DFT results

Q: What does rev-vdW-DF2 give for atomic nitrogen adsorbed on the Si-terminated (111) surface of CoSi₂ with 5.4 preadsorbed SiCl per nm² (in-plane cell area 1.12 nm²)?
A: The shortest bond from adsorbate N to surface Si is 1.77 Å and the shortest bond from adsorbate N to surface Co is 2.04 Å.